{"formula": "Ga DB backed by three N atoms near the interface of SiO₂ with the polar faces of GaN", "case": "0.7 Å into the GaN from interface 1, the Ga face, (0001), of GaN against SiO2, total charge 0, reaction: among the atoms of Ga• + HCl, a step that breaks O-H and forms Ga-Cl", "xc": "r2SCAN+rVV10", "remark": "one path at one site in one model; a more direct path may be much lower; a doubtful saddle; no saddle lies above both ends; not checked against measurements", "forward barrier [eV]": 0.88}
{"formula": "zinc-blende AlAs", "sg": "F-43m", "case": "vacancy of As next to interstitial H, in its lowest form at each charge", "xc": "r2SCAN", "remark": "not checked against measurements", "lowest principal value of the elastic dipole (positive if it expands the crystal) (charge -1, Fermi level at the valence band top) [eV]": -19.5, "middle principal value of the elastic dipole (positive if it expands the crystal) (charge -1, Fermi level at the valence band top) [eV]": -5.9, "highest principal value of the elastic dipole (positive if it expands the crystal) (charge -1, Fermi level at the valence band top) [eV]": 0.7}
{"formula": "amorphous Ga-Zn oxide (Ga:Zn = 5:1)", "case": "O atom (bonded to 3 Ga; to 2 Ga and 1 Zn without the defect; 3.00 Å from the defect) at interstitial H (charge -1; as H on metal; nearest metals Ga at 1.5 Å, Ga at 1.8 Å, Ga at 3.0 Å, Ga at 3.1 Å and Ga at 3.2 Å)", "xc": "HSE06 on r2SCAN geometries", "remark": "such values missed their lab check; a learned potential made the glass; usually not the lowest form at this charge; the sign means little, as η is near 1", "quadrupole coupling C_Q of ¹⁷O [MHz]": 3.84}
{"formula": "an adatom of Si on free-standing monolayer 2H-MoTe2", "xc": "r2SCAN+rVV10", "remark": "the same atoms are lower as another defect; such values missed their lab check", "transition level above valence band (+2/+1) [eV]": 0.07, "transition level below conduction band (+2/+1) [eV]": 1.10, "transition level relative to the vacuum level (+2/+1) [eV]": -5.00, "transition level above valence band (+1/0) [eV]": 0.57, "transition level below conduction band (+1/0) [eV]": 0.61, "transition level relative to the vacuum level (+1/0) [eV]": -4.51}
{"formula": "an isolated pair of neutral C and Sn atoms", "case": "lowest electronic state found, spin-unrestricted", "xc": "scalar-relativistic r2SCAN", "expectation value of S² (0.15 Å apart)": 0.00, "expectation value of S² (0.2 Å apart)": 0.00, "expectation value of S² (0.25 Å apart)": 0.00, "expectation value of S² (0.3 Å apart)": 0.00, "expectation value of S² (0.35 Å apart)": 0.00, "expectation value of S² (0.4 Å apart)": 0.00}
{"formula": "amorphous indium gallium zinc oxide with an atomic ratio of In:Ga:Zn = 3:2:1", "case": "O atom (bonded to 4 In; 3.26 Å from the defect) at an O vacancy (charge 0; the missing O was bonded to 2 In, 1 Ga and 1 Zn; nearest metals Zn at 1.7 Å, Ga at 1.7 Å, In at 2.6 Å, In at 3.0 Å and In at 3.7 Å)", "xc": "HSE06 on r2SCAN geometries", "remark": "such values missed their lab check; a learned potential made the glass", "quadrupole coupling C_Q of ¹⁷O [MHz]": 2.36}
{"formula": "bare Ru(0001) slab", "case": "reaction HfCp(NMe2)3 → Hf(C5H5)(NMe2)2* + NMe2* (HfCp(NMe2)3 = (cyclopentadienyl)tris(dimethylamido)hafnium) at a full inhibitor layer of methanesulfonic acid (bound by MeSO3H → CH3SO3* + ½ H2; 5.7 per nm²), less one molecule per cell,, supercell area 1.57 nm², p_gas = 10 Pa", "xc": "transition-state theory on rev-vdW-DF2//r2SCAN+rVV10", "remark": "not checked against measurements; a structure isn't fully relaxed; from a constrained structure, not a true saddle; the inhibitors move aside, over an unknown barrier; with estimated vibrations", "log10 of the rate constant of the reaction from the adsorbed state in s⁻¹ (250 °C)": -30.3}
{"formula": "one Ru atom on free-standing monolayer 1H-MoS2 with a vacancy of one Mo and all its six S neighbours", "case": "where it lands, in a periodic sheet of 74 atoms", "xc": "r2SCAN+rVV10", "highest filled level relative to the vacuum (on the atom's side) [eV]": -5.82, "lowest empty level relative to the vacuum (on the atom's side) [eV]": -5.54}